First-principles data

At the r2SCAN level, a vacant N site paired with Be incorporated on the B sublattice in h-boron nitride in P6_3/mmc, no. 194 (at the measured lattice, charge 0) (remark: such values missed their lab check, which had only other elements) shows a ΔEB(B 1s) relative to the perfect crystal (initial state, mean of 2 atoms 1.8 Å from the defect centre) of 1.21 eV, a ΔEB(B 1s) relative to the perfect crystal (initial state, mean of 2 atoms 2.6 Å from the defect centre) of -0.47 eV, a ΔEB(B 1s) relative to the perfect crystal (initial state, mean of 2 atoms 3.2 Å from the defect centre) of -0.49 eV and an initial-state B 1s core-level shift ΔEB with respect to the perfect crystal for the atom at 3.6 Å from the defect centre of 0.23 eV.